First-principles data

CaNi5In [C2/m], Ag substituting for Ni (6-fold site), 1 in 30 | GGA-PBEsol | ΔE_sub 0.40 eV